Computed values

| Compound | Space group | Functional | Remark | Energy of mixing from Pt2Pd and Pt2Au in the I4/mmm structure [meV/atom] |
|---|---|---|---|---|
| AuPd3Pt8 | C2/m | optB88-vdW | doubtful: it includes the strain energy of another functional's geometry | -0.463 |